When Br6Cs2InLi (No. 123) (ordered, space group P4/mmm, 33% unlike pairs) is calculated with HSE06@PBE, the calculated band gap is 1.25 eV. When α′-Ag3In is calculated with SCAN, the calculated band gap is 0.00 eV.